{"formula": "cubic intermetallic Au3Cu", "sg": "Pm-3m", "case": "Fe substitutional on Cu (Fe_Cu), 1 of 8 replaced", "xc": "HISS", "average DOS within approximately ±0.4 eV of the Fermi level [states/eV per atom]": 0.290, "spin polarisation near the Fermi level [%]": -20.91, "net spin magnetic moment per cell [μ_B]": 3.484, "largest on-site spin moment [μ_B]": 3.674}
{"formula": "hexagonal intermetallic Ti5Co3", "sg": "P6_3/mcm", "xc": "HSE06", "average DOS within approximately ±0.4 eV of the Fermi level [states/eV per atom]": 0.774}
{"formula": "orthorhombic scandium telluride Sc3Te4", "sg": "Pbam", "case": "neutral native Te interstitial (Te_i), supercell of 28 atoms", "xc": "r²SCAN+SOC", "average DOS within approximately ±0.4 eV of the Fermi level [states/eV per atom]": 0.260}
{"formula": "hexagonal intermetallic Ca2HfIr3", "sg": "P6_3/mmc", "xc": "r²SCAN+SOC", "average DOS within approximately ±0.4 eV of the Fermi level [states/eV per atom]": 0.649}
{"formula": "CoPt6Sn", "sg": "P4/mmm", "case": "neutral Co-on-Sn antisite, 32-atom cell", "xc": "r²SCAN+rVV10", "average DOS within approximately ±0.4 eV of the Fermi level [states/eV per atom]": 0.758, "spin polarisation near the Fermi level [%]": -3.07, "largest on-site spin moment [μ_B]": 2.415}
{"formula": "tetragonal intermetallic MgAgSn", "sg": "I4/mmm", "case": "neutral Sn vacancy (V_Sn), supercell of 30 atoms", "xc": "HISS", "average DOS within approximately ±0.4 eV of the Fermi level [states/eV per atom]": 0.315}
{"formula": "triclinic iron oxide Fe10O11", "sg": "P-1", "case": "Os substitutional on Fe (Os_Fe) (site 3 of 5), 1 of 20 replaced", "xc": "PBEsol", "remark": "not the ground state", "average DOS within approximately ±0.4 eV of the Fermi level [states/eV per atom]": 0.650, "spin polarisation near the Fermi level [%]": -53.37, "net spin magnetic moment per cell [μ_B]": 79.61, "largest on-site spin moment [μ_B]": 3.611}
{"formula": "tetragonal tantalum niobium antimonide Ta2NbSb", "sg": "P4_2/mmc", "case": "neutral antisite Ta on the Nb sublattice (Ta_Nb), supercell of 32 atoms", "xc": "HSE06", "average DOS within approximately ±0.4 eV of the Fermi level [states/eV per atom]": 0.370}
{"formula": "orthorhombic intermetallic ZrCuAl", "sg": "Imma", "case": "Hf substitutional on Zr (Hf_Zr), 25% Hf doping", "xc": "MS2", "average DOS within approximately ±0.4 eV of the Fermi level [states/eV per atom]": 0.914}
{"formula": "hexagonal intermetallic Mg4IrPtSn2", "sg": "P-6m2", "case": "Mn substitutional on Ir (Mn_Ir), 1 of 4 replaced", "xc": "r²SCAN", "average DOS within approximately ±0.4 eV of the Fermi level [states/eV per atom]": 0.273, "spin polarisation near the Fermi level [%]": -25.63, "largest on-site spin moment [μ_B]": 3.528}
{"formula": "cubic intermetallic CaMgAgGa", "sg": "F-43m", "case": "Au substitutional on Ag (Au_Ag), 1 of 8 replaced", "xc": "HSE06", "average DOS within approximately ±0.4 eV of the Fermi level [states/eV per atom]": 0.378}
{"formula": "orthorhombic vanadium chromium aluminum boride VCr2AlB4", "sg": "Pmmm", "case": "neutral Al vacancy (Vac_Al), supercell of 32 atoms", "xc": "HSE06", "average DOS within approximately ±0.4 eV of the Fermi level [states/eV per atom]": 0.341}
{"formula": "orthorhombic hafnium niobium boride HfNb2B4", "sg": "Immm", "case": "neutral antisite Hf on the Nb sublattice (Hf_Nb), supercell of 35 atoms", "xc": "HSE06", "average DOS within approximately ±0.4 eV of the Fermi level [states/eV per atom]": 0.136}
{"formula": "Hf3CoGe2", "sg": "Pnma", "xc": "r²SCAN+rVV10", "average DOS within approximately ±0.4 eV of the Fermi level [states/eV per atom]": 0.570}
{"formula": "trigonal hafnium titanium niobium nitride HfTiNbN3", "sg": "P3m1", "case": "B substitutional on N (B_N) (next to 3 Hf and 3 Nb), 1 of 27 replaced", "xc": "SCAN+rVV10", "remark": "doubtful: the result may have an error that comes from the set-up or the analysis", "average DOS within approximately ±0.4 eV of the Fermi level [states/eV per atom]": 0.351}
{"formula": "CuI3", "sg": "P-1", "case": "neutral Cu vacancy, 32-atom cell", "xc": "r²SCAN", "average DOS within approximately ±0.4 eV of the Fermi level [states/eV per atom]": 0.559}